Calculated properties

HSE06 run on Ag3P11 (#8), (11-1)-oriented surface, outermost layer a half layer of Ag, subsurface P, from the bulk band edges finished: E_vac − E_CBM = 3.58 eV
HSE06 run on CaAl2As2O7 (#155), (10-14)-oriented surface, outermost layer O, subsurface Al, O and O, from the bulk band edges finished: E_vac − E_CBM = 1.30 eV
r2SCAN+rVV10 run on Cu(OH)F (#14), (010)-oriented surface, outermost layer OH, subsurface CuF, from the bulk band edges finished: E_vac − E_CBM = 4.94 eV
r²SCAN run on Zn5Se4S (#160), (11-20)-oriented surface, outermost layer Zn5Se4S, subsurface Zn5Se4S, from the bulk band edges finished: E_vac − E_CBM = 4.04 eV
HSE06 run on SrNi2(PO4)2·2H2O (C2/m), (001) surface, ending in half a plane of Ni over OH, from the bulk band edges finished: E_vac − E_CBM = 2.16 eV
r²SCAN run on Co2Sn3Te3 (#148), (01-12)-oriented surface, outermost layer 2 Sn, subsurface 2 Te, from the bulk band edges finished: E_vac − E_CBM = 4.05 eV
HSE06 run on Cu2MgSiSe2S2 (#42), (001)-oriented surface, outermost layer a half layer of Cu, subsurface 2 Se, from the bulk band edges finished: E_vac − E_CBM = 3.07 eV
r²SCAN run on YCo(CN)6 (#194), (11-20)-oriented surface, outermost layer 2 C, subsurface 2 N and YCoC2N2, from the bulk band edges finished: E_vac − E_CBM = 1.94 eV
HSE06 run on Ba2CoSi2O7 (C2/c), (010) surface, ending in 2 Ba over 2 O, from the bulk band edges finished: E_vac − E_CBM = -1.27 eV
HSE06 run on LiSbF4 (P213), (110) surface, ending in SbF over F, from the bulk band edges finished: E_vac − E_CBM = 1.74 eV
HSE06 run on CsErSiS4 (#19), (011)-oriented surface, outermost layer S (out of 3 S), subsurface a half layer of Er, S, Si, 2 S (out of 3 S) and Cs, from the bulk band edges (remark: 4f levels left out) finished: E_vac − E_CBM = 2.46 eV
HSE06 run on Al3BN4 (#8), (010)-oriented surface, outermost layer Al3BN4, subsurface Al3BN4, from the bulk band edges finished: E_vac − E_CBM = 0.86 eV
HSE06 run on CuNiF4 (#14), (100)-oriented surface, outermost layer F, subsurface Ni, from the bulk band edges finished: E_vac − E_CBM = 4.39 eV
r2SCAN+rVV10 run on Ca5SnTe6 (#12), (131)-oriented surface, outermost layer Ca5SnTe6, subsurface Ca5SnTe6, from the bulk band edges finished: E_vac − E_CBM = 2.75 eV
r2SCAN+U run on TiV2O4 (Fd-3m), (100) surface, ending in V2O4 over Ti, from the bulk band edges finished: E_vac − E_CBM = 2.35 eV
r²SCAN run on RbLi6(BO3)2F (#62), (031)-oriented surface, outermost layer 2 Li, subsurface Rb, from the bulk band edges finished: E_vac − E_CBM = -0.11 eV
r²SCAN run on LaCuMgSe3 (#11), (100)-oriented surface, outermost layer Se, subsurface Mg, from the bulk band edges finished: E_vac − E_CBM = 4.43 eV
HSE06 run on KPb2Br5 (I4/mcm), (001) surface, ending in half a plane of K over 2 Br, from the bulk band edges finished: E_vac − E_CBM = 2.34 eV
r²SCAN run on CsNS2O4F2 (#14), (001)-oriented surface, outermost layer F, subsurface O, from the bulk band edges finished: E_vac − E_CBM = 1.45 eV
HSE06 run on monoclinic RuP4, (010)-oriented surface, outermost layer P, subsurface P and Ru, from the bulk band edges finished: E_vac − E_CBM = 4.16 eV
HSE06 run on Ge2O3 (R-3), (0001) surface, ending in Ge over 3 O, from the bulk band edges finished: E_vac − E_CBM = 2.06 eV
r2SCAN+rVV10 run on WO(P2O7) (#12), (201)-oriented surface, outermost layer O, subsurface 2 O, P (out of OP), a half layer of W, O (out of OP), 2 O and O, from the bulk band edges finished: E_vac − E_CBM = 5.35 eV
r²SCAN run on CuTi2O2(PO4)2 (#14), (100)-oriented surface, outermost layer a half layer of Cu, subsurface O, from the bulk band edges finished: E_vac − E_CBM = 5.82 eV
HSE06 run on Ba2HfTe2S2 (I4/mmm), (100) surface, ending in Ba2HfTe2S2 over Ba2HfTe2S2, from the bulk band edges finished: E_vac − E_CBM = 4.05 eV
r²SCAN run on Sr2Cu2ZrSe5 (#12), (20-1)-oriented surface, outermost layer a half layer of ZrSe2, subsurface Cu, from the bulk band edges finished: E_vac − E_CBM = 5.20 eV
r2SCAN+rVV10 run on GeAs2Se4 (R-3m), (10-17) surface, ending in Se over GeAs2Se2, from the bulk band edges finished: E_vac − E_CBM = 4.23 eV
r²SCAN run on zircon-type ErVO4, (100)-oriented surface, outermost layer O, subsurface ErVO2, from the bulk band edges (remark: 4f levels left out) finished: E_vac − E_CBM = 4.71 eV
HSE06 run on SrBiTaO6 (#163), (0001)-oriented surface, outermost layer a half layer of Sr, subsurface 3 O, from the bulk band edges finished: E_vac − E_CBM = 3.31 eV
r²SCAN run on geikielite (MgTiO3), (0001)-oriented surface, outermost layer Mg, subsurface 3 O, from the bulk band edges finished: E_vac − E_CBM = 2.00 eV
r²SCAN run on double perovskite Sr2AlSbO6, (311)-oriented surface, outermost layer a half layer of Sb, subsurface SrO3, from the bulk band edges finished: E_vac − E_CBM = 2.27 eV
HSE06 run on Ti2Pt2GaBi (#122), (101)-oriented surface, outermost layer Pt, subsurface TiBi, from the bulk band edges finished: E_vac − E_CBM = 3.43 eV
HSE06 run on CaMoO3 (P21/c), (001) surface, ending in 2 O over Ca, from the bulk band edges finished: E_vac − E_CBM = 3.33 eV